Calculated properties

crystal	space group	case	functional	V/N [Å³ per atom]
CaZrPd₄Bi₂	R3̄m, rhombohedral	biaxial ε∥ = +0.5%, (0001) plane	PBEsol	19.8
SiGeAs₂O	P2₁, monoclinic	-	PBEsol	20.3